| Formula | Case | Method | Remark | Core-level Si 2p binding-energy shift (relative to the mean line inside the Si without the defect) [eV] |
|---|---|---|---|---|
| structural model 2 of SiO2 on (001)-oriented Si | Si atom (bonded to 3 O at 1.61 to 1.62 Å and 1 Si at 2.43 Å; 1.3 Å from the defect's centre; 4.4 Å into the amorphous SiO2 from the interface) at an O vacancy (charge 0; 3.9 Å into the amorphous SiO2 from the interface) in a stack | r²SCAN ΔSCF on HSE06 geometries | atoms' shifts narrowly missed their lab check; one small model of the interface; the frozen core made Si's shifts 12% too large in test molecules; includes this model's interface dipole | 3.28 |